- MnFeCu2Te4 in P-42m, tetragonal: WC (remark: not the ground state) theoretical energy band gap 0.0 eV